elementary step IrH(PF₃)₄* → IrH(PF₃)₃* + PF₃* on Ir(111) at an P precoverage of 5.0 nm⁻², surface cell area 1.61 nm² | harmonic transition-state theory on rev-vdW-DF2 (remark: this method missed its lab check on clean surfaces' barriers; the surface itself rearranges; the layer rearranges into a higher form than its reference, and a lower one may exist) | base-10 logarithm of the per-site reverse rate constant in s⁻¹ at 300 °C and unit coverages -5.3